Task: estimate the PBEsol on r2SCAN geometries result for Ge_i in amorphous Ta2N (optimized from starting points in the largest free-volume pockets, avg. over sites) (remark: not checked against measurements; a learned potential made the glass; the glass settled further at some sites).
Answer: insertion energy relative to bulk Ge -0.59 eV